Calculated properties

## C2H6Cl5SeTa in Cmc21, at a pressure of 0.5 GPa
GLLB-SC results
theoretical lowest direct band-gap energy E_dir: 3.639 eV

## ordered GaTe0.125Se0.5S0.375 in P3m1, biaxially strained by -2.4% in the (0001) plane
HSE06+D3 results
theoretical lowest direct band-gap energy E_dir: 1.076 eV

## Br6 Ca1 Ge1 in Fm-3m
HSE06 results
theoretical lowest direct band-gap energy E_dir: 0.970 eV

## Au1 K3 Na2 O2 Te1 in P-4m2, biaxially strained by +1% in the (001) plane
HSE06 results
theoretical lowest direct band-gap energy E_dir: 2.852 eV
direction-averaged hole mass mh (harmonic mean): 1.152 m_e
energy difference ΔE with respect to the unstrained lattice: 0.854 meV/atom
⟨σ∥⟩ (tension positive): 0.496 GPa

## Bi3 Sb1 Se1 Te5 in Pm, ε_biax = +1% in the (001) plane, all other strains zero
HSE06+D3 results
theoretical lowest direct band-gap energy E_dir: 0.592 eV
energy difference ΔE with respect to the unstrained lattice: 2.204 meV/atom
⟨σ∥⟩ (tension positive): 0.849 GPa

## S10 Sn1 Ti4 in C2/m, biaxially strained by +3.6% in the (001) plane
LDA results
remark: doubtful: the gap is so narrow that the bands may be crossed or inverted
theoretical lowest direct band-gap energy E_dir: 0.224 eV

## ordered In0.375Ga0.625Sb0.625As0.375 in Pmm2, biaxially strained by +0.5% in the (100) plane
HSE06 results
theoretical lowest direct band-gap energy E_dir: 0.243 eV

## RbAgHgS2 in I-4m2
SCAN results
theoretical lowest direct band-gap energy E_dir: 0.572 eV

## F5 Ga1 Ge1 in C2/c
PBEsol+D3(BJ) results
theoretical lowest direct band-gap energy E_dir: 4.146 eV

## ordered Cd0.5Zn0.5Se0.75Te0.25 in P3m1
HSE06 results
theoretical lowest direct band-gap energy E_dir: 0.812 eV

## Cr1 F6 Ni1 in R-3
r2SCAN results
theoretical lowest direct band-gap energy E_dir: 0.505 eV

## Mg3HgS3Se in Amm2
r2SCAN results
theoretical lowest direct band-gap energy E_dir: 1.900 eV

## Cu2HgZrS2Te2 in C2, -1.5% uniaxial strain along [001]
HSE06 results
theoretical lowest direct band-gap energy E_dir: 1.161 eV
energy difference ΔE with respect to the unstrained lattice: 0.270 meV/atom
σ_uniaxial (tensile > 0): -0.411 GPa

## C2H4Sb4 in Cc, at 1.5 GPa
GW (G0W0 from r2SCAN) results
theoretical lowest direct band-gap energy E_dir: 1.132 eV

## ordered In0.625Ga0.375Te0.5Se0.5 in P3m1, at a pressure of 2 GPa
B1WC results
theoretical lowest direct band-gap energy E_dir: 0.608 eV

## C5H14ClN3 in P21/c, at a pressure of 8 GPa
HSE06+D3 results
theoretical lowest direct band-gap energy E_dir: 5.787 eV

## Mg2 Pb1 Te4 Zn1 in Pm, +1.5% strain applied along the [100] axis
TPSSh results
theoretical lowest direct band-gap energy E_dir: 2.050 eV
median optical transition energy: 4.676 eV

## Ca1 Ga2 S1 Se3 in P1
mBJ results
theoretical lowest direct band-gap energy E_dir: 3.672 eV

## C3 Y4 in I-43d, at a pressure of 1.5 GPa
r2SCAN results
theoretical lowest direct band-gap energy E_dir: 0.734 eV

## TlPtBiO6 in P312, +1.6% biaxial strain in the (10-10) plane
HSE06 results
remark: doubtful
theoretical lowest direct band-gap energy E_dir: 1.081 eV

## F2 H1 Li1 in R-3m, biaxially strained by +4.5% in the (11-20) plane
GW (G0W0 from PBEsol) results
theoretical lowest direct band-gap energy E_dir: 12.36 eV

## Mg2 S4 Sn1 in Cmc21
evGW0@PBEsol results
theoretical lowest direct band-gap energy E_dir: 2.267 eV
measured: Mg2 S4 Sn1 (orthorhombic, Pnma): band gap 2.05 eV (approximate)

## Ag3AsSe3 in R3c
r2SCAN results
theoretical lowest direct band-gap energy E_dir: 1.435 eV

## ordered Ba0.5Sr0.5O2 in C2/m, at a pressure of 4 GPa
evGW@r2SCAN results
theoretical lowest direct band-gap energy E_dir: 5.413 eV
median optical transition energy: 12.99 eV

## Cd1 Mg3 Pb1 Se1 Te4 in Cm, with the lattice vectors of Mg3CdHgSeTe4
DD-RSH-CAM results
theoretical lowest direct band-gap energy E_dir: 2.599 eV

## Li4SrCS in P-6m2
HSEsol results
theoretical lowest direct band-gap energy E_dir: 1.634 eV

## F6 Ge1 Li1 Rb1 in P312, biaxially strained by +1% in the (11-20) plane
HSE06 results
theoretical lowest direct band-gap energy E_dir: 8.655 eV
median optical transition energy: 18.46 eV
energy difference ΔE with respect to the unstrained lattice: -0.021 meV/atom
⟨σ∥⟩ (tension positive): 0.501 GPa

## C3H5N9 in P-1, biaxially strained by -1.5% in the (001) plane
HSE06+D3 results
theoretical lowest direct band-gap energy E_dir: 4.797 eV
energy difference ΔE with respect to the unstrained lattice: 0.928 meV/atom
⟨σ∥⟩ (tension positive): -0.832 GPa

## ordered Sn0.8Ge0.2S0.8Se0.2 in R3m
HSE06 results
theoretical lowest direct band-gap energy E_dir: 0.446 eV

## B1 I3 in P63/m, at a pressure of 8 GPa
HSE06+D3 results
theoretical lowest direct band-gap energy E_dir: 2.591 eV
G_Hill: 23.11 GPa
aggregate Young's modulus Y (VRH): 58.84 GPa
elastic constant C11: 88.62 GPa
elastic constant C12: 24.90 GPa
elastic constant C13: 24.53 GPa

## GaBr2I in C2/m, at 2 GPa
HSE06+D3(BJ) results
theoretical lowest direct band-gap energy E_dir: 3.795 eV

## NaAuC2 in P4/mmm, -1% biaxial strain in the (001) plane
HSE06 results
theoretical lowest direct band-gap energy E_dir: 2.158 eV
energy difference ΔE with respect to the unstrained lattice: 0.607 meV/atom
⟨σ∥⟩ (tension positive): -0.531 GPa